DFT results

crystal & theory & valence-band offset (BaZrO$_3$ minus BaSnO$_3$) [eV] & calculated band gap E$_g$ of BaZrO$_3$ [eV] & calculated band gap E$_g$ of BaSnO$_3$ [eV] \\
\hline
junction between BaZrO$_3$ and BaSnO$_3$, pseudomorphic on BaZrO$_3$(001) & a dielectric-dependent hybrid + SOC & 0.0910 & 5.16 & 2.64 \\